Calculated properties

Formula; Symmetry; System; Theory; Remark; Result; experiment
monoclinic Ca3NF3; P21/m; -; DFT-HSE06; -; mean atomic volume 15.4 Å3/atom; -
In2AlAs3; P-3m1; -; DFT-PBEsol; -; "GH 26.41 GPa; Hill Young's modulus EH 71.03 GPa; elastic stiffness c11 111.5 GPa; elastic stiffness c12 53.64 GPa; elastic stiffness c13 65.11 GPa; elastic stiffness c33 96.46 GPa"; -
cubic Mg2GeSe4; Fd-3m; at 1.5 GPa; PBE0; -; mean atomic volume 22.3 Å3/atom; -
hexagonal Ca4N2ClI; P-6m2; -1% uniaxial strain along [11-20]; DFT-r2SCAN; -; "total energy per atom referenced to zero strain 0.761 meV atom⁻¹; uniaxial stress (tension positive) -1.179 GPa"; -
rhombohedral Ga2B2As3Sb; R3m; on the lattice of Ga2B2P3Sb; HSEsol; -; calculated VBM–CBM gap 0.80 eV; -
Li2ScGaS4; I-4; -; DFT-PBEsol; -; electron effective mass m* 0.79 m_0; -
L12 Mn3Ge; Pm-3m; +2.4% uniaxial strain along [001]; DFT-r2SCAN; -; net magnetic moment μ 2.35 μ_B/atom; unstrained Mn3Ge (D0_22, I4/mmm): saturation moment per atom 0.23 μB (298 K, composition Mn3.4Ge)
tetragonal Ga3BN2P2; P-4m2; on the lattice of Al3BN2P2; DFT-HSE06; -; calculated VBM–CBM gap 1.25 eV; -
hexagonal Fe3PbSn2; P6/mmm; -; HSE12s; "not the ground state; doubtful"; lowest optical phonon frequency at Γ (imaginary shown as negative) 42.79 cm⁻¹; -
Sr2Ca2Sb2S; I4/mmm; -; DFT-HSE06; -; calculated VBM–CBM gap 1.39 eV; -
rhombohedral MnPtBr6; R-3; -; DFT-PBEsol; -; calculated VBM–CBM gap 0.40 eV; -
hexagonal SrNi2Ge; P63/mmc; -; PBEsol+DMFT; -; "largest persistent d-electron local moment in the paramagnet 0.059 μ_B; maximum instantaneous local moment of a d shell 0.943 μ_B; mass enhancement m*/m 1.258"; -